First-principles data

PBE+U gives FeCo₅O₈ [R3̄m] a formation energy per atom of -1.44 eV per atom.
PBE predicts that ZnCuRh4O8 [F-43m] (-1.2% biaxial strain in the (111) plane) has an a-axis length of 8.587 Å, a ρ_calc of 7.016 g/cm3, an average nearest-neighbor distance of 2.029 Å, a shortest center-to-vertex distance in the Zn coordination polyhedron of 2.006 Å and a d_max from Zn to its first coordination shell of 2.016 Å.
PET-OMat-S (machine-learned potential) predicts that Cs4RhCuC4 [P-3m1] has a frequency of the lowest Γ-point optical mode (negative values denote imaginary frequencies) of 35.89 cm⁻¹.
PBE gives Ta₂WOs [Fm3̄m] an elastic stiffness c44 of 118.2 GPa, a Poisson's ratio (Hill) of 0.289, an aggregate compressional wave velocity V_P of 4.941 km/s, a transverse wave speed c_T in a polycrystalline solid of 2.692 km/s and a Debye temperature from elastic constants of 351.0 K.